First-principles data

NaGdSe2 (sodium gadolinium selenide) [#166] | r2SCAN+rVV10 and HSE06 | static permittivity: 12.9